DFT results

1. *CH3CH2CH2CH2 → *CH3CH2CHCH2 + *H over Ir(100): r2SCAN+rVV10//rev-vdW-DF2 (remark: not checked against measurements) energy of reaction with all species adsorbed separately -0.71 eV
2. hydroxylated rutile SnO2 (110) surface with terminal and bridging OH densities of 4.7 and 4.7 nm⁻² respectively, reaction O-Sn(NMe2)3* + O3 → O-Sn(NMe2)2(NMeCH2-OOOH)* (oxidant's insertion; following O-H* + Sn(NMe2)4 → O-Sn(NMe2)3* + HNMe2; the grafted Sn is bonded to one O and one OH of the surface), lateral cell area of 1.29 nm²: HSE06-D3(BJ)//r2SCAN+rVV10 (remark: not checked against measurements; sensitive to the slab's thickness; the starting surface has a lower form) reaction energy ΔE, separated reactants → product -2.73 eV
3. bare GaSb(110) surface, etch step (*Sb)2(*SbH)GaCl → the surface without it + GaCl(g) (GaCl leaving; once the site has reacted with 1 HCl), A = 1.58 nm² per surface cell: rev-vdW-DF2//r2SCAN+rVV10 (remark: not checked against measurements) ΔE_rxn (to separated products) 1.53 eV, desorption energy of the volatile product 0.83 eV
4. amorphous phase of Al3O3N, reaction Al-O + HBr → Al-Br + H-O of one molecule with one Al-O bond, one typical site, r(Al–O) = 1.76 Å, CN of attacked Al = 2 O + 2 N, CN of leaving O = 3 Al, θ(Al–O–Al) = 93°, 137° from the reacting bond: rev-vdW-DF2 on r2SCAN+rVV10 geometries (remark: the same calculation in r2SCAN+rVV10 missed its lab check on reaction energies; a learned potential made the glass; other bonds change too; the search is unsure in glasses with a metal; the attacked bond doesn't fully break) ΔE_rxn (vs. free molecule + empty glass, negative = favourable) 3.04 eV
5. LiF(100), ligand transfer F* + B(NMe2)3 → NMe2* + BF(NMe2)2, which hands NMe2 to a top Li atom (originally bonded to 5 F), 1.18 nm² cell: RPBE//r2SCAN+rVV10 (remark: not checked against measurements; a surface atom is also pulled from its site) reaction energy before product desorption, relative to the separated reactants 3.06 eV
6. N2O* → N2* + O* on Ru(0001) precovered with 9.8 O/nm², lateral cell area: 1.02 nm²: optB88-vdW//rev-vdW-DF2 (remark: not checked against measurements) energy of reaction with all species adsorbed separately -2.29 eV
7. reaction SiH4* + F* → SiH3* + HF* on Si-terminated tetragonal WSi2(112) precovered with 16.9 F per nm², lateral cell area: 1.24 nm²: rev-vdW-DF2 (remark: not checked against measurements; the surface itself rearranges; the layer rearranges into a lower form than its reference; the layer rearranges into a higher form than its reference, and a lower one may exist; the layer has a lower arrangement that the search missed; may include a further rebuilding of the surface) energy of reaction with all species adsorbed separately 1.00 eV
8. reaction Al(acac)(CH3)* → Al(acac)* + CH3* on Al/Cu-terminated η2-CuAl(001) (axes b < c < a), acac: acetylacetonate: rev-vdW-DF2 (remark: this method puts whole depositions too far uphill) energy of reaction with all species adsorbed separately 0.61 eV